Computed values

HNMe2 adsorbed on GaN(0001), with three Cl for every four top Ga atoms (coverage 0.95 per nm², intact) was studied in r2SCAN+rVV10 (remark: not checked against measurements; the slab has an unscreened polarization field), where its adsorption energy (negative if bound) equals -0.33 eV.

Within r2SCAN+rVV10 on rescaled PBEsol geometries, the [011̄] step (for a miscut toward (111)) on the (211) surface of cubic W (tungsten) [Im3̄m] (unreconstructed, one layer high, from the vicinal (322) surface with terraces 9.1 Å wide) (remark: run without spin, though a magnetic state lies lower; such dipoles came out smaller than the few measured ones) is found to have a step dipole moment per repeat unit (positive when it reduces the work function) of 0.176 D.

A Sc–Ti defect pair (Sc_Al–Ti_Al) in wurtzite aluminum nitride (charge +1, atom: Sc with 4 N at 2.03 to 2.08 Å, part of the defect) was studied in r2SCAN ΔSCF (remark: such values missed their lab check, which had only other elements), where its Sc 2p BE shift referenced to the scandium-on-aluminum defect with charge 0 equals 0.62 eV, its Sc 2p initial-state CLS vs. Sc_Al (q = 0) equals 0.66 eV and its final-state screening term in ΔE_B(Sc 2p) relative to Sc_Al(q = 0) equals -0.04 eV.

gaseous TiCl3(NEt2) (name: trichloro(diethylamido)titanium) was studied in G0W0@ωB97X-D3(BJ)//ωB97X-D3(BJ) (remark: not checked against measurements), where its binding energy of the occupied level numbered 19 from the HOMO, degenerate sets counted once equals 23.6 eV, its binding energy of the occupied level numbered 20 from the HOMO, degenerate sets counted once equals 24.2 eV, its binding energy of the occupied level numbered 21 from the HOMO, degenerate sets counted once equals 24.3 eV, its binding energy of the occupied level numbered 22 from the HOMO, degenerate sets counted once equals 24.9 eV and its binding energy of the occupied level numbered 23 from the HOMO, degenerate sets counted once equals 28.3 eV.

One impact of a neutral 25 eV Ar atom on Si(100)(2×1)-H, one H per dimer atom, with Cl substituted for H at 6.8 nm⁻² (incident along the normal, on a line that passes 1.95 Å from Cl 1.9 Å above the top and 1.23 Å from Si 2.5 Å below the top, slab at 0 K, at the moment of the greatest force on the projectile) was studied in RPBE on r2SCAN geometries (remark: not checked against measurements; one trajectory, not a mean), where its potential energy with respect to the substrate at rest and the projectile at infinite separation equals 14.61 eV.

Within PW6B95-D3(BJ)//ωB97X-D3(BJ), the gas-phase ligand exchange TiH(CH3)Cp2 + SiH4 → TiH2Cp2 + SiH3CH3 (remark: not checked against measurements) is found to have a H(products) − H(reactants) at 298 K of -23.1 kJ/mol.

The reaction La-O + CH3OH → La-OCH3 + H-O of one molecule with one La-O bond in La₂O₃ (amorphous) (at one 2.41 Å bond picked as typical, with the attacked La bonded to 6 O, and the leaving O to 4 La at angles of 95°, 98° and 110° to the bond) was studied in r2SCAN+rVV10 (remark: a learned potential made the glass; other bonds change too; the molecule falls apart with no barrier; the attacked bond doesn't fully break; the search may have missed a lower form), where its zero-point vibrational energy correction to the reaction energy (isolated molecule and bare glass as reactants) equals 0.12 eV.

Within PW6B95-D3(BJ)//ωB97X-D3(BJ), the gas-phase ligand exchange TaI5 + SiCl4 → TaClI4 + SiCl3I (remark: not checked against measurements) is found to have a H(products) − H(reactants) at 298 K of 7.0 kJ/mol.

the oxidation of SiH₃-H at the Si-H bond by aqueous H₂O₂ in the presence of NH₃ (3 further explicit waters, etchant at 1 mol/L, its parts already together, multistep oxidation) was studied in ωB97M-V/SMD//B3LYP-D4 (remark: this method missed its lab check), where its reactant complex (RC) electronic energy relative to infinitely separated reactants equals -14.1 kJ/mol, its E_el(TS1, Si-O formation) − E_el(separated reactants) equals 5.6 kJ/mol, its relative electronic energy of the adduct intermediate (separated reactants set to zero) equals -0.8 kJ/mol, its SCF energy of TS2 relative to the separated reactants, H-O bond making, Si-H and O-O bond rupture with H transfer equals 62.4 kJ/mol and its electronic energy of the product complex relative to the isolated reactants equals -452.7 kJ/mol.

Within r2SCAN+rVV10 on r2SCAN geometries, the recoil ejection of O from the surface of Si0.5Ge0.5(100)-(2×1), with one H on each dimer atom, then modified (added O: 6.5 per nm²) (kick along the outward normal to the O atom, which has 2 O-Si bonds to the surface and lies 1.21 Å below the highest atom, 1.22 nm² cell at 0 K) (remark: not checked against measurements) is found to have an E_removal (neutral O to infinite separation, unrelaxed) of 9.11 eV.

Within RPBE//rev-vdW-DF2, the reaction MoCl4* + SiCl3* → MoCl3* + SiCl4* on Mo/Si-terminated tetragonal MoSi2(110) (remark: this method puts whole depositions too far uphill) is found to have a ΔE_rxn (species adsorbed separately) of 0.70 eV.

Ga at the Zr position (Ga_Zr) in baddeleyite (zirconia) (charge +2, spin 3/2, about C1 symmetry, nucleus: O with 3 Zr at 2.09 to 2.17 Å and 1 O at 2.30 Å, 5.15 Å from the atom with the most spin) was studied in HSE06 hybrid DFT (remark: a lower, rearranged state exists), where its smallest-magnitude principal value of the ¹⁷O hyperfine tensor equals 0.18 MHz, its ¹⁷O HFC principal value A_ii (second largest in magnitude) equals -0.20 MHz, its ¹⁷O HFC principal value A_ii (greatest in magnitude) equals -48.9 MHz and its core correction A_1c to the ¹⁷O Fermi-contact hyperfine coupling equals 14.0 MHz.

An O atom (in C2CoNO3; bonded to N) of the adsorbed product of the step Co(CO)3(NO) → Co(CO)2(NO)* + CO on hydroxylated monoclinic HfO2(-111), with 2.3 terminal OH and 2.3 bridging OH per nm² (coverage 0.76 per nm²) was studied in r2SCAN ΔSCF on r2SCAN+rVV10 geometries (remark: its lab check passed, but had no case like this; the product may have lower forms; less sure, as electrons probably drifted into a level that the hole pulls down), where its O 1s BE (vs. E_vac of the adsorbate-free surface, one-point calibration to experiment) equals 538.30 eV, its binding energy offset of the oxygen 1s photoemission peak from the substrate's own peak equals 3.10 eV and its O 1s XPS shift due to final-state effects, measured from the substrate's own peak equals 0.00 eV.

An N atom (bonded to 6 Ti at 2.09 to 2.14 Å; 3.1 Å from the defect's centre; 4.3 Å into the electrode from the electrode's outer plane) at an N vacancy (4.3 Å into the electrode from the electrode's outer plane) in a stack of TiN(001)/monoclinic ZrO₂(010)/TiN(001) capacitor with excess oxygen (5.5 atoms/nm²) was studied in LAK ΔSCF on r2SCAN geometries (remark: atoms' shifts narrowly missed their lab check; one small model of the interface), where its N 1s core-level shift relative to the same atom in the defect-free structure equals 0.13 eV.

Fe at the Al position (Fe_Al) in YAG (YAG) [Ia3̄d] (on the 24d site with 4 O neighbours at a mean 1.77 Å) was studied in DD-RSH-CAM (remark: a further charge may be stable; this method missed its lab check), where its lowest charge state that is stable equals -1 e.

F at the As position (F_As) in zinc-blende gallium arsenide (net spin 1 μB at charge +1 and 0 μB at charge 0) was studied in r2SCAN meta-GGA (remark: one charge is never the lowest (negative U); it has rearranged away from the named sites; such energies were too low in their lab check), where its E_em for electron capture at q = +1 (vertical, if radiative) equals 0.10 eV and its vertical valence-band-to-defect transition energy, initial charge +1 equals 0.86 eV.